According to r2SCAN+rVV10, the band of the O-H stretch of weakly hydrogen-bonded OH bonded to Si (the higher in wavenumber of 2 such; 2 modes per cell) at the reacting site before the step Ge-O-H* + HfCl4 → Ge-O-HfCl3* + HCl (earlier: GeCl4 binds at O-H and loses Cl as HCl, then H2O replaces the grafted group's Cl with OH, releasing HCl (three times)) on α-cristobalite SiO2(101) with 4.9 single silanols per nm² (1.6 nm² cell) (remark: not checked against measurements) has an infrared band strength per cell for out-of-plane polarisation of 6.2 km/mol.
According to r2SCAN+rVV10, the band of the rock of CH3 bonded to N (the 2nd highest in wavenumber of 3 such; 3 modes per cell) at the reacting site after the step N-H* + Hf(NMe2)4 → N-Hf(NMe2)3* + HNMe2 on β-Si3N4(10-10) with 4.5 NH2 and 4.5 NH per nm² (1.3 nm² cell) (remark: not checked against measurements; the product may have lower forms) has an infrared band strength per cell for out-of-plane polarisation of 5.6 km/mol.
According to r2SCAN+rVV10, the band of the bend of GeH bonded to Ge and two Si (2 modes per cell) at the reacting site after the step SiHCl3(g) → SiCl3* + H* (at the two atoms of one dimer (bare Ge and bare Ge)) on clean, 2×1-reconstructed (001) face of silicon (slab model with a cell area of 2.4 nm²) (remark: not checked against measurements; the product may have lower forms) has an infrared band strength per cell for out-of-plane polarisation of 0.3 km/mol.
According to rev-vdW-DF2, the band of the bend of OH bonded to two Zn (the highest in wavenumber of 3 such; one mode per cell) at the reacting site before the step O-MoO2Cl* + H2O → O-MoO2(OH)* + HCl (earlier: MoO2Cl2 binds at O-H and loses Cl as HCl) on amorphous InGaZnO4 with 6.9 OH per nm² (1.2 nm² cell) (remark: not checked against measurements; one small patch, and a learned potential made the glass) has an infrared band strength per cell for out-of-plane polarisation of 3.8 km/mol.